crystal & symmetry & functional & result \\
\hline
orthorhombic Sc5Rh6In & Cmmm & r2SCAN & mean interband ε2 from 800 to 2500 nm 44 \\
monoclinic SrZrSiO5 & C2/c & r2SCAN shifted to the HSE06 gap & refractive index at 589 nm (nearly perpendicular to the bc plane) 1.78; refractive index at 589 nm (along b) 1.82; refractive index at 589 nm (at 6° from c) 1.87 \\
cubic CdFeCr4S8 & F-43m & r2SCAN & volume 18.6 Å³/atom \\
orthorhombic Mn2ZrNbO8 & Cmmm & r2SCAN+U & elastic constant (C11) 475 GPa; elastic constant (C12) 21.7 GPa; elastic constant (C13) 111 GPa; elastic constant (C22) 330 GPa; elastic constant (C23) 144 GPa; elastic constant (C33) 459 GPa \\